DFT results

formula, case, theory, remark, "overall reaction energy, normalised to the number of atoms removed [eV]"
"ZrO2(-111) (monoclinic, fluorinated surface, 18.0 F/nm²)", "reaction Zr* + 4 F* + 2 H2(g) → Zr vacancy + ZrH2F2(g) + 2 HF(g) at a top Zr atom (originally bonded to 6 F; already out on the surface, 6.4 Å from its lattice site), for a reconstructed variant of the surface, lateral cell area 1.33 nm²", ωB97M-V//r2SCAN+rVV10, "r2SCAN+rVV10 missed its lab check on which materials etch; the surface has many rebuilt forms, and lower ones may exist; the surface is metastable, as it has a lower form", 6.90
HfF4(-111) facet, "reaction Hf* + 4 F* + 3 CH4(g) → Hf vacancy + HfF(CH3)3(g) + 3 HF(g) at a top Hf atom (originally bonded to 6 F), in-plane supercell area: 1.78 nm2", RPBE//r2SCAN+rVV10, r2SCAN+rVV10 missed its lab check on which materials etch, 8.17
α-AlF3(01-12) at its fivefold site, "reaction Al* + 3 F* + H2O(g) → Al vacancy + AlF2(OH)(g) + HF(g) at a top Al atom (originally bonded to 5 F), 1.92 nm² cell", RPBE//r2SCAN+rVV10, r2SCAN+rVV10 missed its lab check on which materials etch, 3.69
SnF4(001) facet, "reaction Sn* + 4 F* + 2 CH3CN(g) → Sn vacancy + SnF4(CH3CN)2(g) at a top Sn atom (originally bonded to 6 F), in-plane supercell area: 1.65 nm2", RPBE//r2SCAN+rVV10, not checked against measurements, 0.82
CdF2(111) facet, "reaction Cd* + 2 F* + TMEDA(g) → Cd vacancy + CdF2(TMEDA)(g) (TMEDA = tetramethylethylenediamine) at a top Cd atom (originally bonded to 7 F), in-plane supercell area: 1.50 nm2", r2SCAN+rVV10, not checked against measurements, 3.12
ZrF4 (amorphous), "reaction Zr* + 4 F* + Si(CH3)3(OCH3)(g) → Zr vacancy + ZrF3(OCH3)(g) + SiF(CH3)3(g) at a top Zr atom (originally bonded to 6 F), in-plane supercell area: 1.39 nm2", RPBE//r2SCAN+rVV10, r2SCAN+rVV10 missed its lab check on which materials etch; one site of one small amorphous model, 1.14